Calculated properties

- SrCdAsI in R-3m: r2SCAN+rVV10 field gradient Vzz (As) -2.56 ×10²¹ V/m², field gradient's asymmetry (As) 0.00, quadrupole coupling size (As) 19.3 MHz, highest NQR line (As) 9.63 MHz, field gradient Vzz (I) 3.10 ×10²¹ V/m², field gradient's asymmetry (I) 0.00